DFT results

[PBEsol] SrZrAsPO8 [Cm, monoclinic] (remark: doubtful): reciprocal of the direction-averaged inverse hole effective mass = 4.696 m_0
[PBEsol] Mg3CdHg2Se2Te4 [P1, triclinic] (remark: doubtful: it relaxed to a cell whose proportions differ from the given one's by over 8%): reciprocal of the direction-averaged inverse hole effective mass = 0.228 m_0, modulus of rigidity (Hill average) = 13.32 GPa, Hill-averaged Young's modulus = 36.09 GPa, highest Γ-point phonon frequency of the simulation cell = 276.3 cm^-1, ΔE_mix vs. Cm Cd2HgSeTe2 and Cm Mg2HgSeTe2 = -3.402 meV atom⁻¹, νH = 0.355
[LDA] ordered Cd0.5Zn0.5SiP2 [I-4, tetragonal]: reciprocal of the direction-averaged inverse hole effective mass = 0.346 m_0
[rVV10] Y2H2Te3Se [Pm, monoclinic]: reciprocal of the direction-averaged inverse hole effective mass = 0.333 m_0, modulus of rigidity (Hill average) = 14.21 GPa, Hill-averaged Young's modulus = 35.41 GPa, highest Γ-point phonon frequency of the simulation cell = 1986 cm^-1, ΔE_mix vs. P21/m YHSe2 and P21/m YHTe2 = 10.34 meV atom⁻¹, νH = 0.246
[r2SCAN] KVBr6 [F-43m, cubic] (remark: doubtful): reciprocal of the direction-averaged inverse hole effective mass = 1.181 m_0
[TASK] SrPbSe2 [P4/mmm]: reciprocal of the direction-averaged inverse hole effective mass = 0.189 m_0
[r²SCAN+rVV10] Hf2TiS3Se3 [P3m1, trigonal]: reciprocal of the direction-averaged inverse hole effective mass = 0.212 m_0, modulus of rigidity (Hill average) = 26.14 GPa, Hill-averaged Young's modulus = 63.59 GPa, elastic stiffness constant C11 = 137.6 GPa, elastic stiffness constant C12 = 28.44 GPa
[LDA] ordered Cd0.25Zn0.75S0.5Te0.5 [Pm, monoclinic]: reciprocal of the direction-averaged inverse hole effective mass = 0.212 m_0
[rVV10] Ge2O3 [R-3, rhombohedral]: reciprocal of the direction-averaged inverse hole effective mass = 1.003 m_0, modulus of rigidity (Hill average) = 26.38 GPa, Hill-averaged Young's modulus = 67.12 GPa, elastic stiffness constant C11 = 198.2 GPa, elastic stiffness constant C12 = 66.10 GPa
[TM] BaTl2Se4 [Cccm, orthorhombic]: reciprocal of the direction-averaged inverse hole effective mass = 0.942 m_0
[r2SCAN] ordered Zn2SbI0.5Br0.5 [I-4, tetragonal]: reciprocal of the direction-averaged inverse hole effective mass = 0.630 m_0
[PBEsol] ordered Mg0.25Zn0.75S0.25Te0.75 [Pm, monoclinic]: reciprocal of the direction-averaged inverse hole effective mass = 0.235 m_0, modulus of rigidity (Hill average) = 21.10 GPa, Hill-averaged Young's modulus = 55.42 GPa, νH = 0.313, longitudinal sound velocity vl (polycrystalline) = 3.961 km s⁻¹, transverse acoustic velocity vT in polycrystalline form = 2.067 km s⁻¹
[r²SCAN+D3(BJ)] Ga2PbBr6 [R3, rhombohedral]: reciprocal of the direction-averaged inverse hole effective mass = 1.089 m_0
[PBEsol] Ba2Bi2O2Se3 [C2/m] (remark: doubtful): reciprocal of the direction-averaged inverse hole effective mass = 0.557 m_0
[r2SCAN] In2BAs2Sb [Imm2, orthorhombic]: reciprocal of the direction-averaged inverse hole effective mass = 0.062 m_0
[r2SCAN] CsRbP2F8 [C2] (remark: doubtful): reciprocal of the direction-averaged inverse hole effective mass = 7.741 m_0